HSE06@PBE predicts that the (100) orthorhombic InGaS2 surface (space group #31) (t_film = 9.4 Å) has a calculated band gap of 2.00 eV. optB86b-vdW predicts that CoCu (space group P-6m2) has a net moment of 0.76 μB per atom. PBE+D3(BJ) predicts that the (111) surface of L12 Ag3Mg (space group Pm-3m) (4.8 Å film) (remark: doubtful: the k-mesh, or the interpolation on it, may be too coarse) has a density of states within about 0.2 eV of the Fermi level of 0.346 states/eV per atom. PBE gives MoNiSi (space group F-43m) a volume of 14.7 Å³ per atom.